First-principles data

When GaAl$_{4}$As$_{4}$Sb (C2) is calculated with B1WC, the calculated VBM–CBM gap is 1.7 eV.